First-principles data

Q: What does PBEsol give for BaLa$_{2}$HfO$_{6}$ (R3) (remark: without LO-TO splitting)?
A: The highest zone-center phonon frequency is 603 cm⁻¹.

Q: What does PBEsol give for ordered Mg$_{0.5}$Zn$_{0.5}$Lu (P4/mmm)?
A: The density is 8.083 g/cm³, the mean distance to the nearest neighbour is 3.027 Å, the lattice constant a is 3.467 Å, the lattice constant c is 7.513 Å and the mean distance from the Lu site to its 13 nearest neighbours is 3.226 Å.

Q: What does PBEsol give for KTlO$_{2}$ (P$\bar{3}$m1)?
A: The bulk modulus is 78 GPa.

Task: estimate the PBEsol result for SrLaPt$_{2}$As$_{2}$ (P$\bar{3}$m1).
Answer: bulk modulus 93 GPa

Task: estimate the r²SCAN+D3(BJ)-ATM result for NaAlP2Se4S2 (P1).
Answer: hole mass (harmonic mean over directions) 1.072 m_e and energy of mixing from NaAlP2Se6 and NaAlP2S6 in the C2 structure 5.841 meV/atom

Task: estimate the HSE06 result for Cs$_{2}$NaLiMn$_{2}$Te$_{4}$ (C222) (remark: not the ground state).
Answer: theoretical band gap 2.38 eV

Task: estimate the r2SCAN result for delafossite CuAlO$_{2}$ (R$\bar{3}$m) (+1.5% equibiaxial strain in (10$\bar{1}$0)).
Answer: strain normal to the (10-10) plane -0.774 %

Q: What does PBEsol give for CaCP2 (R-3m) (remark: without LO-TO splitting)?
A: The highest zone-center phonon frequency is 1283 cm⁻¹.

Task: estimate the PBEsol result for Hf$_{3}$Rh$_{6}$ZnGa$_{2}$ (Immm) (remark: doubtful: the cell and its end members may not have kept one structure).
Answer: energy of mixing from HfRh2Zn and HfRh2Ga in the Fm-3m structure -1.273 meV/atom

Q: What does PET-MAD-S 1.6 (machine-learned potential) give for TaRh (P2/m)?
A: The formation energy is -0.47 eV per atom.

Q: What does r2SCAN give for Zn$_{2}$HgS$_{3}$ (I2$_{1}$2$_{1}$2$_{1}$)?
A: The formation energy is -0.57 eV per atom.

Q: What does r²SCAN+D3(BJ) give for Sr2H4SeS3 (Cm) (-3% uniaxial strain along [001], other dimensions held)?
A: The theoretical smallest direct gap is 3.800 eV.

Task: estimate the HISS result for ScNi$_{3}$B$_{2}$ (P6/mmm).
Answer: theoretical band gap 0.00 eV

Q: What does PBEsol give for BaZrS$_{3}$ (Cmmm)?
A: The formation energy is -1.86 eV per atom.

Q: What does GFN1-xTB (tight binding) give for SiSn (Imm2) (-3% uniaxial strain along [001])?
A: The energy relative to the unstrained cell is 3.593 meV/atom and the uniaxial stress, positive in tension is -1.297 GPa.

Q: What does PET-OMAD-S (machine-learned potential) give for Ti$_{3}$NbN$_{4}$ (I4/mmm) (remark: without LO-TO splitting)?
A: The highest zone-center phonon frequency is 597 cm⁻¹.